Within r²SCAN, a Ge–F defect pair (Ge$_{\mathrm{Si}}$–F$_{\mathrm{O}}$) in low quartz (silicon dioxide) (lowest formation energy configuration for each q) (remark: the supercell may bias an open shell's anisotropy; not checked against measurements) is found to have a formation energy sensitivity to equibiaxial tensile strain in the (001) plane for the defect with charge 0, ∂E$_{form}$/∂ε of -74 meV/%, a strain sensitivity of the defect formation energy under [100] uniaxial tensile stress, signed minimum over orientations (q = 0) of -46 meV/% and a dE_f/dε for uniaxial stress ∥ [100] (ε > 0 in tension, q = 0, max. over orientations) of -16 meV/%. Within r²SCAN, a Hf–C defect pair (Hf$_{\mathrm{Si}}$–C$_{\mathrm{Si}}$) in beta-silicon nitride (P6$_{3}$/m) (lowest formation energy configuration for each q) (remark: the supercell may bias an open shell's anisotropy; not checked against measurements) is found to have a strain derivative of the defect formation energy, dE_f/dε, for biaxial tension in the (001) plane, q = -1, E$_{F}$ at the VBM of -272 meV/%, a dE_f/dε for uniaxial stress ∥ [100] (ε > 0 in tension, q = -1, E$_{F}$ = E$_{VBM}$, min. over orientations) of -290 meV/% and a maximum strain derivative of the defect formation energy over orientations, uniaxial tension along [100], charge state -1, Fermi level at the VBM of 56 meV/%. A Ge–Ca defect pair (Ge$_{\mathrm{Al}}$–Ca$_{\mathrm{Al}}$) in sapphire (aluminium oxide) (lowest formation energy configuration for each q) was studied in DD-r²SCAN (remark: the supercell may bias an open shell's anisotropy; not checked against measurements), where its strain derivative of the defect formation energy, dE_f/dε, for biaxial tension in the (001) plane, q = +2, E$_{F}$ at the VBM equals -238 meV/%, its dE_f/dε for uniaxial stress ∥ [100] (ε > 0 in tension, q = +2, E$_{F}$ = E$_{VBM}$, min. over orientations) equals -116 meV/% and its maximum strain derivative of the defect formation energy over orientations, uniaxial tension along [100], charge state +2, Fermi level at the VBM equals -43 meV/%. Within DD-r²SCAN, a N–Ga defect pair (N$_{\mathrm{O}}$–Ga$_{\mathrm{Mg}}$) in B1 magnesia (lowest formation energy configuration for each q) (remark: the supercell may bias an open shell's anisotropy; not checked against measurements) is found to have a minimum dE_f/dε over defect orientations for biaxial tensile strain in the (001) plane, q = +1, E$_{F}$ at the VBM of -47 meV/%, an upper bound over defect orientations of the formation energy change per unit tensile biaxial strain in the (001) plane, charge +1, Fermi level at VBM of -25 meV/%, a dE_f/dε for uniaxial stress ∥ [110] (ε > 0 in tension, q = +1, E$_{F}$ = E$_{VBM}$, min. over orientations) of -57 meV/% and a maximum strain derivative of the defect formation energy over orientations, uniaxial tension along [110], charge state +1, Fermi level at the VBM of 13 meV/%. Within DD-r²SCAN, a W–Mg defect pair (W$_{\mathrm{Hf}}$–Mg$_{\mathrm{Hf}}$) in monoclinic hafnium dioxide (P2$_{1}$/c) (lowest formation energy configuration for each q) (remark: the supercell may bias an open shell's anisotropy; not checked against measurements) is found to have a strain derivative of the defect formation energy, dE_f/dε, for biaxial tension in the (001) plane, q = -1, E$_{F}$ at the VBM of 89 meV/% and a strain coefficient of the formation energy for uniaxial stress along [100], tension positive, charge state q = -1, E$_{F}$ = VBM of -15 meV/%. Within DD-r²SCAN, a Ge–Fe defect pair (Ge$_{\mathrm{Ga}}$–Fe$_{\mathrm{Ga}}$) in beta-gallia (C2/m) (lowest formation energy configuration for each q) (remark: the supercell may bias an open shell's anisotropy; not checked against measurements) is found to have a formation energy sensitivity to equibiaxial tensile strain in the (001) plane for the defect with charge 0, ∂E$_{form}$/∂ε of -80 meV/% and a slope of defect formation energy vs. axial tensile strain, uniaxial stress in the [100] direction, q = 0 of -17 meV/%. An Os-for-Ge substitution in rutile germanium oxide (P4$_{2}$/mnm) (lowest formation energy configuration for each q) was studied in r²SCAN (remark: the supercell may bias an open shell's anisotropy; not checked against measurements), where its formation energy sensitivity to equibiaxial tensile strain in the (001) plane for the defect with charge 0, ∂E$_{form}$/∂ε equals -38 meV/% and its slope of defect formation energy vs. axial tensile strain, uniaxial stress in the [100] direction, q = 0 equals -10 meV/%. Within r²SCAN, a vacancy–La defect pair (V$_{\mathrm{O}}$–La$_{\mathrm{Hf}}$) in zircon-type hafnium orthosilicate (lowest formation energy configuration for each q) (remark: the supercell may bias an open shell's anisotropy; not checked against measurements) is found to have a strain derivative of the defect formation energy, dE_f/dε, for biaxial tension in the (001) plane, q = -2, E$_{F}$ at the VBM of -205 meV/%, a dE_f/dε for uniaxial stress ∥ [100] (ε > 0 in tension, q = -2, E$_{F}$ = E$_{VBM}$, min. over orientations) of -146 meV/% and a maximum strain derivative of the defect formation energy over orientations, uniaxial tension along [100], charge state -2, Fermi level at the VBM of -49 meV/%.